Crystal, System, Functional, Remark, Result
Ni at the coincidence interface of Ru(0001) with Ta-terminated WC-type TaN(0001), "substituting on the most compressed Ru site, one solute atom per 1.01 nm², matched at 16:13 surface cells, rotated by 13.9°, TaN strained by 2.2% and 2.2%", r²SCAN, "not checked against measurements; an idealized interface, with no sites tried inside the TaN", impurity segregation energy with respect to the substitutional position in bulk Ru (negative = attractive) -0.20 eV
Zr at the (11-23)[1-100] symmetric tilt grain boundary of hcp Ru, "Ru substitutional site, 2.0 Å off the boundary plane, 1 solute/0.83 nm²", r²SCAN, this method missed its lab check, impurity segregation energy with respect to the substitutional position in bulk Ru (negative = attractive) -0.39 eV
Zr dopant at the coincident-lattice interphase boundary between Ru(0001) and body-centred cubic Ta(110), "A = 0.76 nm² per solute, coincidence lattice of 6:5 surface meshes, azimuthal rotation 19.5°, Ta strained by 0.2% and -1.8%", GGA-PBEsol, "not checked against measurements; an idealized interface, with no sites tried inside the Ta", "minimum segregation energy over all sites, relative to a substitutional site in bulk Ru (negative if bound) -0.30 eV"
Al at the coincidence interface of Ru(0001) with N-terminated wurtzite AlN(000-1), "one solute atom per 0.76 nm², matched at 4:3 surface cells, rotated by 30°, AlN strained by 0.5% and 0.5%", GGA-PBEsol, "not checked against measurements; an idealized interface, with no sites tried inside the AlN", "minimum segregation energy over all sites, relative to a substitutional site in bulk Ru (negative if bound) -0.71 eV"